PET-MAD-S 1.6 (machine-learned potential) gives Sn7C3Ge4 (space group R3m) (remark: without LO-TO splitting) a top zone-centre optical mode of 590 cm⁻¹.

PBEsol gives a 2D slab of SnZnTe2 (-1.5% biaxial strain in its plane) (remark: without LO-TO splitting) a top zone-centre optical mode of 220 cm⁻¹.

PET-OMat-S (machine-learned potential) predicts that AgScO2 (space group R-3m) (remark: without LO-TO splitting) has a top zone-centre optical mode of 508 cm⁻¹.

LDA predicts that Ga2PSb (space group R-3m) (on the lattice of In2PSb) (remark: without LO-TO splitting) has a top zone-centre optical mode of 132 cm⁻¹.

PBEsol predicts that BeO (space group F-43m) (remark: without LO-TO splitting) has a top zone-centre optical mode of 719 cm⁻¹. In the lab, BeO (bromellite, P63mc) shows a highest zone-centre phonon of 1097 cm⁻¹ (Raman).

MACE-MPA-0 (machine-learned potential) predicts that YScTa2O8 (space group C2) (remark: without LO-TO splitting) has a top zone-centre optical mode of 784 cm⁻¹.

SevenNet-0 (machine-learned potential) predicts that MgCu3O4 (space group Cm) (remark: without LO-TO splitting) has a top zone-centre optical mode of 512 cm⁻¹.

MACE-MPA-0 (machine-learned potential) gives LuGa3O6 (space group Cm) (remark: without LO-TO splitting) a top zone-centre optical mode of 745 cm⁻¹.

MACE-MPA-0 (machine-learned potential) predicts that RuIr2NbO8 (space group Cmm2) (remark: without LO-TO splitting) has a top zone-centre optical mode of 688 cm⁻¹.

MACE-MPA-0 (machine-learned potential) predicts that CdZnHf2O6 (space group R3) (remark: without LO-TO splitting) has a top zone-centre optical mode of 622 cm⁻¹.

PBE predicts that Sn2SiGeO8 (space group Immm) (+2% biaxial strain in the (001) plane) (remark: without LO-TO splitting) has a top zone-centre optical mode of 745 cm⁻¹.

GFN1-xTB (tight binding) gives WMoSe4 (space group Pmmn) (-1% uniaxial strain along [010]) (remark: without LO-TO splitting) a top zone-centre optical mode of 306 cm⁻¹.

MACE-MPA-0 (machine-learned potential) predicts that YAlN2 (space group P4/mmm) (remark: without LO-TO splitting) has a top zone-centre optical mode of 568 cm⁻¹.

r2SCAN gives Li2AgAl (space group F-43m) (remark: without LO-TO splitting) a top zone-centre optical mode of 394 cm⁻¹.

PBEsol predicts that carbon (space group Fd-3m) (-0.5% biaxial strain in the (111) plane) (remark: without LO-TO splitting) has a top zone-centre optical mode of 1323 cm⁻¹. Experiment gives unstrained C (diamond, Fd-3m) a highest zone-centre phonon of 1332 cm⁻¹ (single crystal, T2g, Raman).

PET-OMAD-S (machine-learned potential) gives In2PAs (space group P-4m2) (+4.5% uniaxial strain along [001], other dimensions held) (remark: without LO-TO splitting) a top zone-centre optical mode of 277 cm⁻¹.